Simulation summary

1. substitutional hydrogen on an oxygen site, H_O, in amorphous indium gallium zinc oxide (In:Ga:Zn = 2:3:1), E_F at the conduction band edge, referenced to half the total energies of O2 and H2: HSE06 (relaxed in HSE06) (remark: a learned potential made the glass; not checked against measurements) standard deviation of the defect formation energy across sites (q = +1) 0.45 eV
2. interstitial oxygen in amorphous indium gallium zinc oxide (In:Ga:Zn = 2:1:1), E_F = E_CBM, μ = ½E(O2): r²SCAN (remark: a learned potential made the glass; not checked against measurements, and a related check on crystals missed) standard deviation of the defect formation energy across sites (q = 0) 0.18 eV, standard deviation of the defect formation energy across sites (q = -2) 0.39 eV
3. Cl interstitial in amorphous InGaZnO4, E_F = E_CBM, μ = ½E(Cl2): HISS (remark: a learned potential made the glass; not checked against measurements) standard deviation of the defect formation energy across sites (q = -1) 0.49 eV
4. F interstitial in amorphous In2O3, E_F = E_CBM, μ = ½E(F2): DD-PBE0 (remark: a learned potential made the glass; not checked against measurements) standard deviation of the defect formation energy across sites (q = -1) 0.31 eV
5. interstitial F in amorphous In-Ga oxide (In:Ga = 1:1), Fermi level at the conduction band minimum, against ½F2: HSE06 (remark: a learned potential made the glass; not checked against measurements) standard deviation of the defect formation energy across sites (q = -1) 0.16 eV
6. interstitial H in amorphous In-Ga oxide (In:Ga = 3:1), Fermi level at the conduction band minimum, against ½H2: HSE06 (relaxed in HSE06) (remark: a learned potential made the glass; not checked against measurements) standard deviation of the defect formation energy across sites (q = +1) 0.19 eV
7. Cl on O's site in amorphous Ga2O3, Fermi level at the conduction band minimum, against ½Cl2 and ½O2: HISS (remark: a learned potential made the glass; not checked against measurements) standard deviation of the defect formation energy across sites (q = +1) 0.55 eV, standard deviation of the defect formation energy across sites (q = -1) 0.70 eV
8. interstitial hydrogen in amorphous indium gallium zinc oxide (In:Ga:Zn = 4:1:1), E_F = E_CBM, μ = ½E(H2): r²SCAN (remark: a learned potential made the glass; not checked against measurements) standard deviation of the defect formation energy across sites (q = +1) 0.17 eV, site-to-site standard deviation of the defect formation energy (q = -1, hydride only for q = -1) 0.28 eV
9. N on O's site in amorphous Ga-Zn oxide (Ga:Zn = 1:5), Fermi level at the conduction band minimum, against ½N2 and ½O2: HSE06 (remark: a learned potential made the glass; not checked against measurements, and a related check on crystals missed) standard deviation of the defect formation energy across sites (q = +1) 0.59 eV, standard deviation of the defect formation energy across sites (q = -1) 0.29 eV
10. F_O defect in a-In-Zn-O (In/Zn = 1/1), E_F at the conduction band edge, referenced to half the total energies of F2 and O2: DD-PBE0 (remark: a learned potential made the glass; not checked against measurements; some sites trap no further electrons) standard deviation of the defect formation energy across sites (q = +1) 0.24 eV
11. an O vacancy in amorphous In-Ga-Zn oxide (In:Ga:Zn = 1:3:2), Fermi level at the conduction band minimum, against ½O2: r²SCAN (remark: a learned potential made the glass; not checked against measurements) standard deviation of the defect formation energy across sites (q = +2) 0.61 eV, standard deviation of the defect formation energy across sites (q = 0) 0.36 eV
12. N_O in amorphous In-Ga-Zn-O (In:Ga:Zn = 3:1:1), E_F at the conduction band edge, referenced to half the total energies of N2 and O2: r²SCAN (remark: a learned potential made the glass; not checked against measurements, and a related check on crystals missed; a single hole may be bound too weakly) standard deviation of the defect formation energy across sites (q = 0) 0.27 eV
13. V_O+2H complex in a-InZnO (In:Zn = 5:1), E_F at the conduction band edge, referenced to half the total energies of O2 and H2: HISS (remark: a learned potential made the glass; not checked against measurements) standard deviation of the defect formation energy across sites (q = +2) 0.38 eV, standard deviation of the defect formation energy across sites (q = 0) 0.38 eV
14. vacant O site in amorphous In–Ga–Zn oxide (In:Ga:Zn = 1:2:1), E_F = E_CBM, μ = ½E(O2): r²SCAN (remark: a learned potential made the glass; not checked against measurements) standard deviation of the defect formation energy across sites (q = +2) 0.74 eV, standard deviation of the defect formation energy across sites (q = 0) 0.28 eV
15. fluorine interstitial (F_i) in amorphous In-Ga oxide with In:Ga = 1:2, E_F = E_CBM, μ = ½E(F2): HISS (remark: a learned potential made the glass; not checked against measurements) standard deviation of the defect formation energy across sites (q = -1) 0.32 eV
16. an O vacancy holding one H in amorphous In-Ga oxide (In:Ga = 2:1), Fermi level at the conduction band minimum, against ½O2 and ½H2: HSE06 (relaxed in HSE06) (remark: a learned potential made the glass; not checked against measurements) standard deviation of the defect formation energy across sites (q = +1) 0.35 eV
17. oxygen vacancy in amorphous Ga–Zn–O (Ga:Zn = 1:2), E_F = E_CBM, μ = ½E(O2): DD-PBE0 (remark: a learned potential made the glass; not checked against measurements) standard deviation of the defect formation energy across sites (q = +2) 0.55 eV, standard deviation of the defect formation energy across sites (q = 0) 0.33 eV
18. hydrogen interstitial (H_i) in amorphous Ga-Zn oxide with Ga:Zn = 5:1, E_F = E_CBM, μ = ½E(H2): HISS (remark: a learned potential made the glass; not checked against measurements; some of its traps are shallow in r2SCAN, and may ionise in a larger cell) standard deviation of the defect formation energy across sites (q = -1) 0.31 eV
19. oxygen vacancy in amorphous In–Zn–O (In:Zn = 1:5), E_F = E_CBM, μ = ½E(O2): r²SCAN (remark: a learned potential made the glass; not checked against measurements) standard deviation of the defect formation energy across sites (q = +2) 0.61 eV
20. N_O in amorphous In-Ga-Zn-O (In:Ga:Zn = 2:1:3), E_F at the conduction band edge, referenced to half the total energies of N2 and O2: DD-PBE0 (remark: a learned potential made the glass; not checked against measurements, and a related check on crystals missed; a single hole may be bound too weakly) standard deviation of the defect formation energy across sites (q = 0) 0.21 eV
21. an O vacancy in amorphous In-Ga-Zn oxide (In:Ga:Zn = 5:1:3), Fermi level at the conduction band minimum, against ½O2: r²SCAN (remark: a learned potential made the glass; not checked against measurements; some of its traps are shallow in r2SCAN, and may ionise in a larger cell) standard deviation of the defect formation energy across sites (q = 0) 0.36 eV
22. hydrogen interstitial (H_i) in amorphous In-Zn oxide with In:Zn = 1:2, E_F = E_CBM, μ = ½E(H2): DD-PBE0 (remark: a learned potential made the glass; not checked against measurements; some of its traps are shallow in r2SCAN, and may ionise in a larger cell) standard deviation of the defect formation energy across sites (q = -1) 0.44 eV, site-to-site standard deviation of the defect formation energy (q = -1, hydride only for q = -1) 0.38 eV
23. Cl on O's site in amorphous In-Ga-Zn oxide (In:Ga:Zn = 2:2:1), Fermi level at the conduction band minimum, against ½Cl2 and ½O2: HSE06 (relaxed in HSE06) (remark: a learned potential made the glass; not checked against measurements; some of its traps are shallow in r2SCAN, and may ionise in a larger cell) standard deviation of the defect formation energy across sites (q = -1) 0.66 eV
24. substitutional hydrogen on an oxygen site, H_O, in amorphous indium gallium zinc oxide (In:Ga:Zn = 1:3:6), E_F at the conduction band edge, referenced to half the total energies of O2 and H2: DD-PBE0 (remark: a learned potential made the glass; not checked against measurements; some of its traps are shallow in r2SCAN, and may ionise in a larger cell) standard deviation of the defect formation energy across sites (q = -1) 0.35 eV
25. F on O's site in amorphous In-Zn oxide (In:Zn = 1:3), Fermi level at the conduction band minimum, against ½F2 and ½O2: HSE06 (remark: a learned potential made the glass; not checked against measurements; some sites trap no further electrons) standard deviation of the defect formation energy across sites (q = +1) 0.36 eV
26. interstitial hydrogen in amorphous indium gallium zinc oxide (In:Ga:Zn = 1:1:2), E_F = E_CBM, μ = ½E(H2): r²SCAN (remark: a learned potential made the glass; not checked against measurements; some of its traps are shallow in r2SCAN, and may ionise in a larger cell) standard deviation of the defect formation energy across sites (q = -1) 0.36 eV
27. H at an O vacancy site in amorphous In Ga oxide with In and Ga in the atomic ratio 1:5, E_F at the conduction band edge, referenced to half the total energies of O2 and H2: r²SCAN (remark: a learned potential made the glass; not checked against measurements; some of its traps are shallow in r2SCAN, and may ionise in a larger cell) standard deviation of the defect formation energy across sites (q = -1) 0.38 eV
28. Cl_O in amorphous In-Ga-Zn-O (In:Ga:Zn = 3:2:1), E_F at the conduction band edge, referenced to half the total energies of Cl2 and O2: HSE06 (remark: a learned potential made the glass; not checked against measurements; some of its traps are shallow in r2SCAN, and may ionise in a larger cell) standard deviation of the defect formation energy across sites (q = -1) 0.78 eV
29. interstitial oxygen in amorphous indium gallium zinc oxide (In:Ga:Zn = 4:2:3), E_F = E_CBM, μ = ½E(O2): HSE06 (remark: a learned potential made the glass; not checked against measurements, and a related check on crystals missed) standard deviation of the defect formation energy across sites (q = 0) 0.17 eV, standard deviation of the defect formation energy across sites (q = -2) 0.52 eV
30. F_O in amorphous In-Ga-Zn-O (In:Ga:Zn = 10:1:1), E_F at the conduction band edge, referenced to half the total energies of F2 and O2: HISS (remark: a learned potential made the glass; not checked against measurements; the sites that gave a value needn't be typical; some sites trap no further electrons; some of its traps are shallow in r2SCAN, and may ionise in a larger cell) standard deviation of the defect formation energy across sites (q = -1) 1.03 eV
31. Cl_O defect in a-In-Zn-O (In/Zn = 2/1), E_F at the conduction band edge, referenced to half the total energies of Cl2 and O2: HSE06 (relaxed in HSE06) (remark: a learned potential made the glass; not checked against measurements; the sites that gave a value needn't be typical; some sites trap no further electrons; some of its traps are shallow in r2SCAN, and may ionise in a larger cell) standard deviation of the defect formation energy across sites (q = -1) 0.75 eV